Computed values

compound & symmetry & system & functional & remark & result \\
\hline
AlF$_3$ & - & lattice Al atom given an initial recoil energy, α-AlF$_3$, coordination 6 (F), 176-atom cell at 0 K, knock-on direction ≈3° from [0001] and 52° from the nearest bonded neighbour, miss distance 1.4 Å to the F atom 1.1 Å ahead, single run with 9.09 eV recoil energy & r²SCAN molecular dynamics & - & recoil atom displacement after 35.54 fs 1.42 Å; recoil atom displacement after 55.97 fs 1.58 Å; recoil atom displacement after 80.49 fs 1.69 Å; recoil atom displacement after 121.35 fs 1.76 Å; recoil atom displacement after 182.65 fs 1.96 Å \\
MgO & Fm$\bar{3}$m, #225 & lattice Mg atom given an initial recoil energy, 74 eV transferred to an atom coordinated to 6 O, single event, 184 atoms per cell, 0 K, initial momentum along [-1 0.09 0.76], 37° off the direction to a bonded atom, Mg lying 2.9 Å downrange at a lateral offset of 0.5 Å & r²SCAN molecular dynamics & - & recoil atom displacement after 3.25 fs 0.78 Å; recoil atom displacement after 4.67 fs 1.11 Å; recoil atom displacement after 7.14 fs 1.63 Å; recoil atom displacement after 10.48 fs 2.18 Å; recoil atom displacement after 15.55 fs 2.46 Å; recoil atom displacement after 22.49 fs 2.63 Å \\
InP & F-43m & recoiling P atom, bonded to 4 In, 144-atom cell at 0 K, kicked about 3° off [-1-1-1], 3° from pointing at a bonded neighbour, on a line that passes 0.1 Å from the In atom 2.5 Å ahead, one trajectory after a recoil of 17.2 eV & r²SCAN molecular dynamics & may be off, as a trajectory didn't conserve energy well & recoil atom displacement after 39.32 fs 0.54 Å; recoil atom displacement after 57.67 fs 1.57 Å; recoil atom displacement after 87.47 fs 2.82 Å; recoil atom displacement after 132.72 fs 3.00 Å; recoil atom displacement after 195.33 fs 3.42 Å; recoil atom displacement after 289.25 fs 3.27 Å \\
Sb$_2$Te$_3$ & - & lattice Sb atom given an initial recoil energy, tetradymite structure, primary knock-on atom coordinated by 6 Te, 140-atom simulation cell at 0 K with the r2SCAN+rVV10 lattice, recoil roughly antiparallel to one bond (about 3° off), 3° from the nearest bond direction, 127° from [0001], straight-line path passing 0.2 Å from the Te atom 3.2 Å ahead, single 22.6 eV recoil event & r²SCAN molecular dynamics & - & recoil atom displacement after 864.93 fs 0.42 Å \\
GaN & P6$_3$mc, #186 & lattice N atom given an initial recoil energy, wurtzite phase, primary knock-on atom with 4 Ga nearest neighbors, 192-atom simulation cell, T = 0 K, initial velocity along [0.11 0.08 -0.19 -1], 10° from the vector to a nearest neighbor, aimed 0.3 Å wide of the Ga atom 1.9 Å ahead, one 32.6 eV recoil event & r²SCAN molecular dynamics & - & recoil atom displacement after 2.66 fs 0.55 Å; recoil atom displacement after 3.74 fs 0.74 Å; recoil atom displacement after 5.52 fs 0.93 Å; recoil atom displacement after 7.79 fs 0.90 Å; recoil atom displacement after 11.63 fs 0.79 Å; recoil atom displacement after 17.06 fs 1.04 Å \\
WS$_2$ & - & lattice S atom given an initial recoil energy, 2H polytype, 3 W bonds, 150-atom cell, 0 K, lattice relaxed with r2SCAN+rVV10, recoil direction [0.7 0.3 -1 0.48], 31° from a bond, straight path passing 0.8 Å from the S atom 4.4 Å ahead, single trajectory, initial kinetic energy 56.3 eV & r²SCAN molecular dynamics & - & recoil atom displacement after 39.24 fs 4.24 Å; recoil atom displacement after 58.14 fs 5.54 Å; recoil atom displacement after 89.43 fs 6.57 Å; recoil atom displacement after 133.63 fs 6.21 Å; recoil atom displacement after 197.01 fs 7.00 Å; recoil atom displacement after 293.95 fs 6.59 Å \\
AlAs & F$\bar{4}$3m, #216 & lattice Al atom given an initial recoil energy, 9.95 eV transferred to an atom coordinated to 4 As, single event, 144 atoms per cell, 0 K, initial momentum along [0.34 0.92 -1], 49° off the direction to a bonded atom, Al lying 3.9 Å downrange at a lateral offset of 1.0 Å & r²SCAN molecular dynamics & - & recoil atom displacement after 3.99 fs 0.33 Å; recoil atom displacement after 5.35 fs 0.45 Å; recoil atom displacement after 8.16 fs 0.67 Å; recoil atom displacement after 11.12 fs 0.89 Å; recoil atom displacement after 15.85 fs 1.22 Å; recoil atom displacement after 24.27 fs 1.75 Å \\